| compound | symmetry | theory | result |
|---|---|---|---|
| MgWB4 | P6/mmm | r2SCAN meta-GGA | electric field gradient (EFG) Vzz at boron nuclei 0.68 ×10²¹ V/m²; boron electric field gradient (EFG) asymmetry parameter 0.00; unsigned quadrupole coupling constant (QCC) of B 0.667 MHz; highest NQR transition frequency for B 0.333 MHz |
| NH4BAsO4F | Cc | r²SCAN+rVV10 | electric field gradient (EFG) Vzz at nitrogen nuclei 0.49 ×10²¹ V/m²; nitrogen electric field gradient (EFG) asymmetry parameter 0.96; unsigned quadrupole coupling constant (QCC) of N 0.243 MHz; highest NQR transition frequency for N 0.240 MHz; electric field gradient (EFG) Vzz at boron nuclei 0.076 ×10²¹ V/m²; boron electric field gradient (EFG) asymmetry parameter 0.97 |
| Ho(CH3ON)2(HCO2)3 | C2 | r2SCAN meta-GGA | electric field gradient (EFG) Vzz at nitrogen nuclei -5.32 ×10²¹ V/m²; nitrogen electric field gradient (EFG) asymmetry parameter 0.25; unsigned quadrupole coupling constant (QCC) of N 2.63 MHz; highest NQR transition frequency for N 2.14 MHz |
| LaRhPdSbAs | P4/nmm | r2SCAN meta-GGA | electric field gradient (EFG) Vzz at lanthanum nuclei 3.46 ×10²¹ V/m²; lanthanum electric field gradient (EFG) asymmetry parameter 0.00; unsigned quadrupole coupling constant (QCC) of La 17.2 MHz; highest NQR transition frequency for La 3.69 MHz; electric field gradient (EFG) Vzz at rhodium nuclei -3.76 ×10²¹ V/m²; rhodium electric field gradient (EFG) asymmetry parameter 0.00 |